dried amorphous SiO2, with strained, exposed Si and 1.4 free OH per nm², reaction PH2(tBu) → PH2* + tBu* (opening one of the surface's Si-O bonds; PH2(tBu) = (tert-butyl)phosphine), 1.45 nm² cell / rev-vdW-DF2//r2SCAN+rVV10 (remark: r2SCAN+rVV10 missed its lab check on barriers; one patch of a glass that a learned potential made; the slab has a lower form) / activation barrier relative to the adsorbed state 1.93 eV / ETS relative to the separated reactants 0.75 eV
F-terminated Si(100)-(2×1) (one F per dimer atom), etch step (*O)(*Si)(*SiF)SiF + HF(g) → (*O)(*Si)SiF2 + *SiHF (HF breaking the Si-Si dimer bond; O inserted in one of its back bonds), in-plane cell area of 1.18 nm² / HSE06-D3(BJ)//r2SCAN+rVV10 (remark: r2SCAN+rVV10 missed its lab check on barriers) / Ea (from the adsorbed state) 1.60 eV / TS energy relative to isolated reactants 1.33 eV / reverse barrier height 3.10 eV
otherwise uncovered (2×1) Si(001) with SB steps in the rebonded configuration, reaction CH3* + H* → CH4(g) (recombinative desorption) at two neighbouring rebonded atoms at a step's foot (Si-CH3 and Ge-H), surface supercell of 4.73 nm² / r2SCAN+rVV10 (remark: this method missed its lab check on barriers; its electronic state is in doubt; the steps were kept buckled, though a level form with spins is lower in some methods) / activation barrier 2.58 eV